monoclinic ScGe3Te6 in P2_1/m by r2SCAN+rVV10 → band centre from the Fermi level (filled shells, Te 5s) -11.28 eV, electrons per atom (filled shells, Te 5p) 4.2, band centre from the Fermi level (filled shells, Te 5p) -2.85 eV
tetragonal CeCr2Si2C in P4/mmm by r²SCAN → band centre from the Fermi level (filled shells, Si 3p) -3.46 eV, electrons per atom (filled shells, C 2p) 3.1, band centre from the Fermi level (filled shells, C 2p) -4.21 eV
trigonal Ag2ScTi2S6 in P-31m by r²SCAN → band centre from the Fermi level (filled shells, S 3p) -3.94 eV
orthorhombic KEu2Cd2Sb3 in Pnma by r2SCAN+rVV10 → band centre from the Fermi level (filled shells, Cd 4d) -9.70 eV, electrons per atom (filled shells, Sb 5s) 1.6, band centre from the Fermi level (filled shells, Sb 5s) -9.59 eV, electrons per atom (filled shells, Sb 5p) 4.2, band centre from the Fermi level (filled shells, Sb 5p) -2.57 eV
rhombohedral Y8Si3AsTe3 in R-3m by r2SCAN+rVV10 → band centre from the Fermi level (filled shells, As 4p) -2.83 eV, electrons per atom (filled shells, Te 5s) 1.6, band centre from the Fermi level (filled shells, Te 5s) -12.15 eV, electrons per atom (filled shells, Te 5p) 4.5, band centre from the Fermi level (filled shells, Te 5p) -3.80 eV
MgInBi in F-43m by r2SCAN+rVV10 → band centre from the Fermi level (filled shells, Bi 6p) -2.63 eV
HfTiCAs in P-3m1 by r²SCAN → band centre from the Fermi level (filled shells, As 4s) -11.20 eV, electrons per atom (filled shells, As 4p) 3.7, band centre from the Fermi level (filled shells, As 4p) -3.22 eV
monoclinic Mn2PaSe6 in C2/m by r2SCAN+rVV10 → band centre from the Fermi level (filled shells, Se 4p) -3.06 eV
rhombohedral Ag3NpCl8 in R-3m by r2SCAN+rVV10 → band centre from the Fermi level (filled shells, Cl 3p) -2.84 eV
tetragonal CaSnSb2 in I4/mcm by r2SCAN+rVV10 → band centre from the Fermi level (filled shells, Sb 5p) -2.40 eV
monoclinic Y4GaPS2 in P2/m by r²SCAN → band centre from the Fermi level (filled shells, P 3p) -2.96 eV, electrons per atom (filled shells, S 3p) 4.7, band centre from the Fermi level (filled shells, S 3p) -4.76 eV
Y7BiSe5 in Cmcm by r2SCAN+rVV10 → band centre from the Fermi level (filled shells, Se 4p) -5.11 eV